[TASK] C_O defect near the interface between amorphous SiO₂ and the amorphous InGaZnO₄ beneath it, 2.5 Å into the amorphous InGaZnO4 from interface 2 (remark: one site in one model; one charge is only metastable; the glass itself may hold the carrier; includes a wider rearrangement of the stack; an unsure charge correction; the same calculation in HSE06 missed its lab check): (+6/+5) charge transition level above the a-InGaZnO₄ VBM = 2.65 eV